Computed values

Compound, Space group, System, Theory, Remark, E_f [eV]
As2BaFeMn, I-4m2, "neutral iron monovacancy (V_Fe), 25-atom cell, from the pure elements", DFT (PBEsol), doubtful, 0.61
AlMo5PtTi, Pmm2, "neutral antisite molybdenum on the platinum sublattice (Mo_Pt), 32-atom cell, from the pure elements", SOGGA, doubtful: it includes the strain energy of another functional's geometry, 1.04
Ge3STe2, P1, "neutral tellurium monovacancy (V_Te) (site 1 of 4), 48-atom cell, from the pure elements", DFT (r2SCAN), doubtful: it includes the strain energy of another functional's geometry, 0.63
Al4Au3SbSr2, P-4m2, "neutral hydrogen interstitial (H_i), 30-atom cell, from the pure elements", DFT (PBEsol), -, 0.03
FeIn2Ti6, P-62m, "neutral titanium monovacancy (V_Ti) (13-fold site), 27-atom cell, from the pure elements", SevenNet-0 (machine-learned potential), -, 1.27
AlCo2Ge2, P-3m1, "neutral nitrogen interstitial (N_i), 30-atom cell, from the pure elements", DFT (LDA), doubtful: it includes the strain energy of another functional's geometry, 0.71
Al9Mo2Ni, P1, "neutral antisite aluminum on the molybdenum sublattice (Al_Mo) (next to 9 Al and 3 Ni), 36-atom cell, from the pure elements", SevenNet-l3i5 (machine-learned potential), -, 0.83
SrSnO3, C2221, "neutral Sr vacancy (5-fold site), 40-atom cell, from the pure elements", DFT (LDA), doubtful: it includes the strain energy of another functional's geometry, 9.48
Ca2Pt3PdSi4, C222, "neutral Pt vacancy (5-fold site), 30-atom cell, from the pure elements", optB88-vdW, doubtful: it includes the strain energy of another functional's geometry, 2.89
Ge5Sn, P-3m1, "neutral germanium monovacancy (V_Ge) (site 5 of 5), 36-atom cell, Ge-rich", DFT (PBEsol), -, 2.22
S6Se4Sn5, P3m1, "neutral tin monovacancy (V_Sn) (site 1 of 5), 45-atom cell, from the pure elements", HSE06+D3(BJ), doubtful: it includes the strain energy of another functional's geometry, 5.60
MoTe8TiW2, P1, "neutral antisite tellurium on the tungsten sublattice (Te_W), 24-atom cell, from the pure elements", DFT (LDA), doubtful: it includes the strain energy of another functional's geometry, 1.85
HgSTe3Zn3, Amm2, "neutral tellurium monovacancy (V_Te) (next to 4 Zn), 32-atom cell, from the pure elements", DFT (LDA), -, 3.24
Cu6PdRh, P4/mmm, "neutral palladium monovacancy (V_Pd), 32-atom cell, from the pure elements", hybrid DFT (HSE06), doubtful: it includes the strain energy of another functional's geometry, 1.75
MoPRh, Pnma, "neutral antisite phosphorus on the rhodium sublattice (P_Rh), 24-atom cell, from the pure elements", DFT (r2SCAN), -, 3.56
Ag5Au3In4, P3m1, "neutral silver monovacancy (V_Ag) (next to 9 Ag and 3 In), 48-atom cell, from the pure elements", SevenNet-l3i5 (machine-learned potential), -, 0.44